| Compound | Symmetry | Method | AFQMC correction to the cohesive energy [eV atom⁻¹] |
|---|---|---|---|
| tetragonal KAlSiO4 | I-4, tetragonal | AFQMC on cohesion (against r2SCAN) | 0.00 |
| cristobalite-type boron phosphate | I-4, tetragonal | AFQMC on cohesion (against r2SCAN) | -0.05 |
| cubic Mg3SbN | Pm-3m, cubic | AFQMC on cohesion (against r2SCAN+rVV10) | -0.11 |
| tetragonal BC2P | I-42d, tetragonal | AFQMC on cohesion (against r2SCAN) | -0.02 |
| cryolite-type sodium aluminum hexahydride | - | AFQMC on cohesion (against r2SCAN) | 0.02 |
| orthorhombic calcium hydrogen difluoride (Ca(HF2)2) | Fddd, orthorhombic | AFQMC on cohesion (against r2SCAN) | -0.06 |
| orthorhombic Be2SiON2 | Cmc2_1, orthorhombic | AFQMC on cohesion (against r2SCAN) | -0.03 |
| TlInBr2 | Amm2 | AFQMC on cohesion (against r2SCAN) | 0.18 |
| LiBeP | P4/nmm | AFQMC on cohesion (against r2SCAN) | -0.01 |
| CsRb2As | Fm-3m | AFQMC on cohesion (against r2SCAN+rVV10) | -0.11 |
| orthorhombic germanium dibromide (GeBr2) | Pmn2_1, orthorhombic | AFQMC on cohesion (against r2SCAN+rVV10) | -0.03 |
| orthorhombic calcium bromide | - | AFQMC on cohesion (against r2SCAN+rVV10) | -0.11 |
| cubic Ca3AsN | Pm-3m, cubic | AFQMC on cohesion (against r2SCAN+rVV10) | -0.40 |
| B3 beryllium telluride | - | AFQMC on cohesion (against r2SCAN+rVV10) | -0.17 |
| rhombohedral Li4CdO3 | R-3m, rhombohedral | AFQMC on cohesion (against r2SCAN) | -0.02 |
| tetragonal bromine pentafluoride (BrF5) | I4, tetragonal | AFQMC on cohesion (against r2SCAN+rVV10) | -0.24 |
| monoclinic NaMgBO3 | C2/c, monoclinic | AFQMC on cohesion (against r2SCAN) | -0.05 |
| orthorhombic calcium magnesium silicide (CaMgSi) | Pnma, orthorhombic | AFQMC on cohesion (against r2SCAN) | -0.16 |
| rock-salt silver chloride | Fm-3m, cubic | AFQMC on cohesion (against r2SCAN) | 0.06 |
| cubic perovskite cesium calcium fluoride | Pm-3m, cubic | AFQMC on cohesion (against r2SCAN) | -0.04 |
| AgCuS | Cmcm | AFQMC on cohesion (against r2SCAN+rVV10) | -0.33 |
| orthorhombic NaBeN | Pnma, orthorhombic | AFQMC on cohesion (against r2SCAN+rVV10) | -0.15 |
| chalcopyrite CuBSe2 | I-42d, tetragonal | AFQMC on cohesion (against r2SCAN+rVV10) | -0.18 |
| orthorhombic LiCaN | Pnma, orthorhombic | AFQMC on cohesion (against r2SCAN) | -0.10 |